Calculated properties

AgIrS2 (R-3m) | DFT (r2SCAN) | net magnetization 0.00 μ_B/atom
Ca7O32Sn16Tc (Cm) | DFT (r2SCAN) (remark: the magnetic order is undecided) | net magnetization 0.09 μ_B/atom
Mg4Au3In (R-3m) | DFT (r2SCAN) | net magnetization 0.00 μ_B/atom
Bi16CrO56Ti15 (P-1) | DFT (r2SCAN) (remark: the magnetic order is undecided) | net magnetization 0.02 μ_B/atom
AsO3Tl (R-3) | rev-vdW-DF2 | net magnetization 0.00 μ_B/atom
AgGa7O28Si8 (P1) | DFT (r2SCAN) | net magnetization 0.05 μ_B/atom
AlTi5Zn2 (I4/mmm) | DFT (r2SCAN) (remark: the magnetic order is undecided) | net magnetization 0.29 μ_B/atom
N5Sc5Y (Cm) | DFT (r2SCAN) | net magnetization 0.00 μ_B/atom
Ag2Ca6Hg (Immm) | DFT (r2SCAN) | net magnetization 0.05 μ_B/atom
langasite-type Ga5La3O14Zr | hybrid DFT (HSE06) | net magnetization 0.00 μ_B/atom
B32In15Ir32P (C2/m) | DFT (r2SCAN) | net magnetization 0.00 μ_B/atom
CsZnP (P4/nmm) | DFT (r2SCAN) | net magnetization 0.00 μ_B/atom
In15MnS16Te8 (Cm) | HSEsol | net magnetization 0.10 μ_B/atom
Fe6Ge6Nb (P6/mmm) | DFT (r2SCAN) | net magnetization 0.00 μ_B/atom
C27CoSi26 (F-43m) | DFT (r2SCAN) | net magnetization 0.09 μ_B/atom
HfMo4O48P8Zr7 (P1) | hybrid DFT (HSE06) | net magnetization 0.00 μ_B/atom
Ba2S3Zn (Pnma) | hybrid DFT (HSE06) | net magnetization 0.00 μ_B/atom
Fe5Ga2Si (P4/mmm) | DFT (r2SCAN) | net magnetization 1.46 μ_B/atom
Ho2Th (R-3m) | r2SCAN+rVV10 (remark: 4f moments left out) | net magnetization 0.00 μ_B/atom
AgCu2Pd2Pr (Imm2) | DFT (r2SCAN) (remark: 4f moments left out) | net magnetization 0.00 μ_B/atom
In28Ga3BO48 (P-1) | DFT (r2SCAN) | net magnetization 0.00 μ_B/atom
La3O10Os2 (C2/m) | DFT (r2SCAN) | net magnetization 0.00 μ_B/atom
Ba3O6Se (R-3) | hybrid DFT (HSE06) | net magnetization 0.00 μ_B/atom
CSnZr3 (Pm-3m) | r2SCAN+rVV10 | net magnetization 0.00 μ_B/atom